Computed values

We ran SCAN on CsRb3As4O8 (Pm) and found that its calculated band gap Eg is 4.2 eV.